Calculated properties

| formula | symmetry | case | functional | remark | result |
|---|---|---|---|---|---|
| a-InGaZnO4 (cooling rate 3 K/ps) | - | Zn atom (bonded to 4 O; 3.35 Å from the defect) at an O vacancy holding one H (charge -1; as H on metal; the missing O was bonded to 1 In, 1 Ga and 2 Zn; nearest metals Zn at 1.3 Å, Ga at 1.9 Å, Zn at 1.9 Å, In at 2.6 Å and Ga at 3.2 Å) | HSE06 on r²SCAN geometries | such values missed their lab check; a learned potential made the glass; it may ionize in a larger cell; metals trap two of the electrons, and in HSE06 such forms are almost never as stable as charge +1 | ⁶⁷Zn quadrupolar coupling constant C_Q 25.4 MHz |
| (Y, Sb) co-doped rutile TiO2 with 1 Y and 1 Sb on Ti sites in 16 formula units | - | single-domain Cm phase, lowest-energy configuration sampled, clamped at its stress-free lattice, 0 K, parent rutile axes ordered a ≤ b | DFT-PBEsol | the same calculation in r2SCAN+rVV10 missed its lab check; the rutile cell can't hold a distortion that may lower it; a very soft mode makes the permittivity uncertain along one axis; functionals disagree on how polar it is; the cell is polar, so this may be a frozen ferroelectric's response; undoped rutile TiO2 comes out much too soft | smallest principal component of the static permittivity tensor 125; intermediate principal value of the static permittivity tensor 175; static relative permittivity εr (maximum principal value) 366 |
| α-cristobalite SiO2(101) surface with 2.4 OSi(CH3)3 and 2.4 OH groups per nm² | - | S atom (in COS; bonded to C) of reacted COS (turned into C2H3OS (with CH3 from the slab, on Si)), 0.61 nm⁻² coverage | r²SCAN ΔSCF on r²SCAN+rVV10 geometries | its lab check passed, but had no case like this; one of several forms of this termination; other products may be lower | EB(S 2p3/2) (adsorbate-free surface E_vac = 0, calibrated to one experimental line) 167.14 eV |
| hexagonal lanthanum oxide | P-3m1 | C_O center, μ_tot(q = +2) = 2 μB, μ_tot(q = +1) = 1 μB | DD-r²SCAN | one charge is never the lowest (negative U) | generalised configuration coordinate offset ΔQ between the +2 and +1 charge states 3.17 amu^½ Å; largest shift in atomic position between the relaxed +2 and +1 charge states 0.28 Å |
| amorphous In-Ga-O with In:Ga = 1:5 | - | Ga atom (bonded to 4 O; 3.55 Å from the defect) at an O vacancy holding one H (charge -1; as H on metal; the missing O was bonded to 3 Ga; nearest metals Ga at 1.8 Å, Ga at 1.8 Å, Ga at 2.6 Å, Ga at 3.4 Å and Ga at 3.5 Å) | DFT-r2SCAN | not checked against measurements; a learned potential made the glass; metals trap two of the electrons, and in HSE06 such forms are almost never as stable as charge +1; includes a lasting rearrangement of the glass; without the cell's charged background, about 0.2 eV higher per unit of positive charge; with the core hole its sign may differ | Ga 1s binding energy shift in the initial-state approximation, relative to the Ga mean in the pristine film 0.03 eV; initial-state gallium 1s core-electron binding energy minus that of the same atom without the defect 0.03 eV |
| MoOCl4 adsorbed on the I-precovered (5.6 nm⁻²), Si-terminated (112) surface of tetragonal MoSi2 | - | A = 1.24 nm² | rev-vdW-DF2 | this method missed its lab check on clean surfaces; the surface itself rearranges; the layer rearranges into a higher form than its reference, and a lower one may exist; the search may have missed a lower arrangement of the layer | adsorption energy ΔE_ads (exothermic negative) -1.36 eV |
| a shorted capacitor of wurtzite Al0.67Sc0.33N (0001) between Mo(110) electrodes | - | 8 cation planes thick, ordered alloy with zigzag chains of the rarer cation, bcc Mo strained to fit the film, abrupt single-domain model, with Nb in place of the metal of the electrode's first plane at its top interface, polarized toward the top interface | r²SCAN+rVV10 | the same calculation in HSE06 missed its lab check | n-type Schottky barrier with polarisation pointing away from the interface 1.05 eV; conduction-band offset from the electrode Fermi level (P toward the interface) 1.37 eV; hole injection barrier at the electrode from which the polarization points away 2.28 eV; p-type Schottky barrier with polarisation pointing towards the interface 1.97 eV |
| freestanding (112)-oriented tetragonal ZrO2 (P42/nmc) thin film with a thickness of 8 cation layers | - | hkl in the 3.6 × 3.6 × 5.2 Å cell setting, O → 2 Cl substitution at a coverage of 1 per 37 Å² on each surface | r²SCAN+rVV10 | not checked against measurements; the bare film is only metastable; it may have no barrier to the lower form; only metastable | formation energy of the Cl-substituted slab from the clean slab and HCl with loss of H2O, per O replaced by 2 Cl (negative if favourable) -2.827 eV; ionization energy shift with respect to the bare film (referenced to the bulk band edge, average of both faces) 2.07 eV |
| acetylacetonate release Rh(C2H4)2(acac)* → Rh(C2H4)2* + acac* on rhodium (100) | - | acac: acetylacetonate | r²SCAN+rVV10//rev-vdW-DF2 | this method puts whole depositions too far uphill | reaction energy at infinite separation of the adsorbed species -0.75 eV |
| non-crystalline Si2N2O | - | reaction Si-O + CH3OH → Si-OCH3 + H-O of one molecule with one Si-O bond, site selected as typical, Si–O distance 1.64 Å, first shell of 1 O and 3 N for the attacked Si and 2 Si for the leaving O, Si–O–Si = 114° | r²SCAN+rVV10 | a learned potential made the glass; other bonds change too; the attacked bond doesn't fully break | zero-point energy correction to the reaction energy (relative to the free gas and the empty glass) 0.13 eV |
| dissociation of adsorbed SiH2I2 into SiH2I* and I* on the Ru/Si-terminated (110) surface of CsCl-type RuSi at an extra Si precoverage of 14.4 nm⁻² | - | A = 0.97 nm² | harmonic transition-state theory on r²SCAN+rVV10//rev-vdW-DF2 | the same calculation in rev-vdW-DF2 missed its lab check on clean surfaces' barriers | base-10 logarithm of the forward reaction rate constant in s⁻¹ at 200 °C 4.8; base-10 logarithm of the forward reaction rate constant in s⁻¹ at 300 °C 6.1; base-10 logarithm of the forward reaction rate constant in s⁻¹ at 400 °C 7.1; log10 of the reaction probability per gas-surface collision at 300 °C -6.3 |
| bare Al(111) | - | ordered monolayer of the carboxylic acid C7H5F9O2 (R-COOH → RCOO* + ½ H2, R = 1H,1H,2H,2H-perfluorohexyl), 2.42 molecules per nm², 1 per cell | BEEF-vdW on rev-vdW-DF2 geometries | not checked against measurements; a thicker slab binds a little more weakly | per-molecule reaction energy ΔEr (from the uncoated surface and gaseous reactant, ΔEr < 0 favorable) -2.15 eV |
| 4H-silicon carbide | - | Si-site Sc next to Si-site vanadium, on two quasi-cubic Si lattice sites, total spin moment 1 μB in the -1 charge state and 2 μB in the -2 charge state | DD-r²SCAN | the pair isn't bound at some charges | generalised configuration coordinate offset ΔQ between the -1 and -2 charge states 0.73 amu^½ Å; largest shift in atomic position between the relaxed -1 and -2 charge states 0.12 Å |
| NiCp2 adsorbed on Al-terminated Ni2Al3(10-11) | - | - | detailed balance with unit sticking on RPBE//rev-vdW-DF2 | the same calculation in rev-vdW-DF2 missed its lab check on binding energies | log10(k_des/s⁻¹) at 200 °C 9.7; log10(k_des/s⁻¹) at 300 °C 11.2; log10(k_des/s⁻¹) at 400 °C 12.2 |
| SiF4 + CH3SH → SiF3SCH3 + HF (gas-phase protonolysis) | - | - | transition-state theory with Eckart tunneling on r²SCAN-D4//ωB97X-D3(BJ) | the same calculation in ωB97M-V missed its lab check on rates | log10 of the high-pressure-limit rate constant (cm³ molecule⁻¹ s⁻¹) at 100 °C -32.5; log10 of the high-pressure-limit rate constant (cm³ molecule⁻¹ s⁻¹) at 200 °C -28.6; log10 of the high-pressure-limit rate constant (cm³ molecule⁻¹ s⁻¹) at 300 °C -25.9; log10 of the high-pressure-limit rate constant (cm³ molecule⁻¹ s⁻¹) at 400 °C -24.1 |
| yttrium-doped Al0.67Sc0.33N, hexagonal BN-like polymorph with planarity enforced, 16.7% cation-site doping | - | pinned to the wurtzite polymorph's (0001) surface mesh, biaxial in-plane strain of +2%, cation disorder from a single Al24Sc16Y8N48 SQS | HSE06 on r²SCAN+rVV10 geometries | not checked against measurements | valence band maximum relative to that of the wurtzite film, aligned at the anions 0.82 eV; ΔEc (conduction-band edge minus that of the wurtzite film, anion-referenced) -0.51 eV |
| reaction Ni(acac)2(g) + 2 SiH4(g) → NiSi2(s) + 2 CH2CCHCCH(g) + 3 H2(g) + 4 H2O(g) | - | acac: acetylacetonate | RPBE//rev-vdW-DF2 | this method missed its lab check, putting depositions too far uphill | electronic energy of reaction 5.48 eV; thermodynamic driving force as ΔG of reaction at 200 °C, each gas at 1 bar 0.67 eV; thermodynamic driving force as ΔG of reaction at 300 °C, each gas at 1 bar -0.26 eV; thermodynamic driving force as ΔG of reaction at 400 °C, each gas at 1 bar -1.19 eV |
| the reactant complex of the gas-phase oxidative addition Ru(CO)4 + H2S → RuH(SH)(CO)4 | - | singlet | ωB97X-D3(BJ) | - | molar entropy at 298 K and 1 bar referenced to the isolated reactants -148.0 J/(mol K); Σq_Hirshfeld (atoms of reactant 1) -0.16 e |
| purple plague | Fm-3m | Na_Au center, Δμi ≤ 0 and vacancy E_f ≥ 0 as the only bounds on the rich limits, no limits from other compounds | PBEsol on r²SCAN geometries | not checked against measurements | dissolution energy of Na from bulk Na (Au-rich) 4.37 eV; dissolution energy of Na from bulk Na (Al-rich) 3.01 eV |
| clean GaAs(001) with the c(4×4)β reconstruction | - | neutral Se atom on As's site, surface supercell of 1.28 nm² | HSE06-D3(BJ)//r²SCAN+rVV10 | r2SCAN+rVV10 missed its lab check; may include the trapping of the dopant's carrier | E_seg, L8 → L1 (negative if favorable) -0.12 eV; segregation energy to the fourth atomic layer, referenced to the eighth layer (negative if favorable) -0.56 eV; energy of segregation from the 8th to the 6th atomic layer (negative when favoured) -0.17 eV |
| gaseous Ge(hmds) | - | name: (bis(trimethylsilyl)amido)germanium | G0W0@ωB97X-D3(BJ)//ωB97X-D3(BJ) | not checked against measurements | vertical ionization energy from occupied level 13 (counted from the HOMO, degenerate levels as one) 14.5 eV; vertical ionization energy from occupied level 14 (counted from the HOMO, degenerate levels as one) 15.0 eV; vertical ionization energy from occupied level 15 (counted from the HOMO, degenerate levels as one) 16.0 eV; vertical ionization energy from occupied level 16 (counted from the HOMO, degenerate levels as one) 16.3 eV; vertical ionization energy from occupied level 17 (counted from the HOMO, degenerate levels as one) 16.3 eV; vertical ionization energy from occupied level 18 (counted from the HOMO, degenerate levels as one) 22.0 eV |
| reaction Ru(dmpd)2* → Ru(CH3C(CH)CHC(CH2)CH3)(dmpd)* + H* on Ru(10-15) precovered with 1.2 dmpd per nm² | - | 1.69 nm² cell, dmpd: 2,4-dimethylpentadienyl | harmonic transition-state theory on RPBE//rev-vdW-DF2 | may be too fast, as any rise to the separated fragments isn't counted | log10(sr) at 300 °C, with sr the reactive sticking coefficient without blocking by the layer -14.7 |
| bare (110) surface of rutile SnO2 | - | C atom (in C5HF6O2; bonded to 3 F and C; one of 2 alike) of reacted hexafluoroacetylacetone (enol) (split into C5HF6O2 (on Sn) and H (on O)), 0.78 nm⁻² coverage | HSE06 ΔSCF on r²SCAN+rVV10 geometries | not checked against measurements; other products may be lower | C 1s chemical shift relative to C bonded to 3 F and C in gas-phase Hhfac, mean of 2 such atoms -0.83 eV |
| N2O on the fully Si–Cl terminated Si(111) surface | - | non-dissociative adsorption, θ = 0.87 nm⁻² | rev-vdW-DF2//r²SCAN+rVV10 | not checked against measurements | adsorbate binding energy Eb (more negative = stronger binding) -0.12 eV |